Computed values

With MACE-MPA-0 (machine-learned potential), we obtain for RuIrO$_4$ (Cmmm) (under biaxial strain of -2.4% in the (010) plane) a strain energy of 21.43 meV atom⁻¹ and a mean in-plane stress σ$_∥$ (positive = tensile) of -13.44 GPa.

Calculations on HfTiZr2O8 (I-42m) (+0.75% uniaxial strain along [001]) with PET-OMat-S (machine-learned potential) yield a strain energy of 0.507 meV atom⁻¹ and an axial stress under uniaxial loading (tensile positive) of 1.863 GPa.

Calculations on tetragonal GeO$_2$ (under biaxial strain of +2% in the (001) plane) with DFT-PBE yield a strain energy of 6.369 meV atom⁻¹ and a mean in-plane stress σ$_∥$ (positive = tensile) of 5.364 GPa.

Calculations on Ni$_3$Fe (Pmmn) (under biaxial strain of +3% in the (001) plane) with EAM (force field) yield a strain energy of 19.47 meV atom⁻¹ and a mean in-plane stress σ$_∥$ (positive = tensile) of 8.774 GPa.

Calculations on Cr$_3$C$_2$N (P$\bar{6}$2m) (under biaxial strain of -1.6% in the (0001) plane) with PET-MAD-S 1.6 (machine-learned potential) yield a strain energy of 6.962 meV atom⁻¹ and a mean in-plane stress σ$_∥$ (positive = tensile) of -8.913 GPa.

Calculations on HfZrO$_4$ (P$\bar{4}$m2) ([110] axis strained by +1.6%, remaining dimensions unchanged) with DFT-PBE yield a strain energy of 3.714 meV atom⁻¹ and an axial stress under uniaxial loading (tensile positive) of 6.920 GPa.

With MACE-MPA-0 (machine-learned potential), we obtain for B6O (R-3m) (-4.5% uniaxial strain along [0001]) a strain energy of 20.69 meV atom⁻¹ and an axial stress under uniaxial loading (tensile positive) of -20.46 GPa.

With PET-OMAD-S+D3(BJ) (machine-learned potential), we obtain for β-GaS (P6$_3$/mmc) (uniaxial strain ε = -1.5% along [1$\bar{1}$00]) a strain energy of 1.419 meV atom⁻¹ and an axial stress under uniaxial loading (tensile positive) of -1.502 GPa.

With PET-OMat-S (machine-learned potential), we obtain for PtCu$_3$Sn$_4$ (P2/m) ((010) plane strained biaxially by +2%, remaining dimensions unchanged) a strain energy of 8.827 meV atom⁻¹ and a mean in-plane stress σ$_∥$ (positive = tensile) of 3.406 GPa.

With DFT-PBEsol, we obtain for NaLaTi$_2$O$_6$ (P4/mmm) (+2.25% [110]/[001] shear strain) a strain energy of 1.548 meV atom⁻¹ and a shear component of the stress tensor of 1.908 GPa.

With DFT-PBEsol, we obtain for Mg$_2$ZnO$_3$ (Immm) ((001) plane strained biaxially by +4.5%, remaining dimensions unchanged) a strain energy of 43.29 meV atom⁻¹ and a mean in-plane stress σ$_∥$ (positive = tensile) of 15.12 GPa.

With MACE-MPA-0 (machine-learned potential), we obtain for CdZnW$_2$O$_8$ (P2) ((001) plane strained biaxially by -3%, remaining dimensions unchanged) a strain energy of 19.34 meV atom⁻¹ and a mean in-plane stress σ$_∥$ (positive = tensile) of -9.125 GPa.

Calculations on GaAlP$_2$ (P$\bar{4}$m2) (uniaxial strain ε = +1.6% along [100]) with r²SCAN+D3(BJ) yield a strain energy of 2.209 meV atom⁻¹ and an axial stress under uniaxial loading (tensile positive) of 2.206 GPa.

With SevenNet-0 (machine-learned potential), we obtain for Mg$_2$Ge$_2$N$_3$Cl$_3$ (R3) (under biaxial strain of +1.2% in the (10$\bar{1}$0) plane) a strain energy of 1.736 meV atom⁻¹ and a mean in-plane stress σ$_∥$ (positive = tensile) of 1.445 GPa.

With PET-OMat-S (machine-learned potential), we obtain for Al$_3$P$_2$As (C222) (under biaxial strain of +0.8% in the (001) plane) a strain energy of 1.020 meV atom⁻¹ and a mean in-plane stress σ$_∥$ (positive = tensile) of 0.936 GPa.

Calculations on FePt$_2$Ni$_9$ (P4/mmm) (under biaxial strain of +2% in the (110) plane) with EAM (force field) yield a strain energy of 8.749 meV atom⁻¹ and a mean in-plane stress σ$_∥$ (positive = tensile) of 6.049 GPa.

With DFT-r2SCAN, we obtain for half-Heusler YPtBi (uniaxial strain ε = +1.6% along [001]) a strain energy of 2.107 meV atom⁻¹ and an axial stress under uniaxial loading (tensile positive) of 1.797 GPa.

Calculations on ZrTiS$_4$ (P$\bar{3}$m1) (+5.4% [0001]/[1$\bar{1}$00] shear strain) with PBE+D3(BJ) yield a strain energy of 2.604 meV atom⁻¹ and a shear component of the stress tensor of 0.712 GPa.

With AM05, we obtain for tetragonal ZrO$_2$ (+4.5% [001]/[100] shear strain) a strain energy of 1.635 meV atom⁻¹ and a shear component of the stress tensor of 0.982 GPa.

With PET-OMAD-S (machine-learned potential), we obtain for HfZr5N6 (C2/m) (+1.5% biaxial strain in the (010) plane) a strain energy of 7.019 meV atom⁻¹ and a mean in-plane stress σ$_∥$ (positive = tensile) of 6.325 GPa.

Calculations on a two-dimensional crystal of GeS (-2.4% equibiaxial in-plane strain) with PET-MAD-S 1.6 (machine-learned potential) yield a strain energy of 7.672 meV atom⁻¹ and an average in-plane stress (tensile positive) of -1.339 N/m.

Calculations on Cd$_7$ZnS$_4$Te$_4$ (R3m) (uniaxial strain ε = +2% along [0001]) with DFT-PBEsol yield a strain energy of 2.087 meV atom⁻¹ and an axial stress under uniaxial loading (tensile positive) of 1.290 GPa.

Calculations on TiTaNbCo9 (P4mm) (+1% biaxial strain in the (001) plane) with PET-OMat-S (machine-learned potential) yield a strain energy of 1.925 meV atom⁻¹ and a mean in-plane stress σ$_∥$ (positive = tensile) of 2.537 GPa.

With DFT-PBEsol, we obtain for Ba$_3$HfTi$_2$O$_9$ (Amm2) (uniaxial strain ε = -2.4% along [001]) a strain energy of 5.395 meV atom⁻¹ and an axial stress under uniaxial loading (tensile positive) of -5.246 GPa.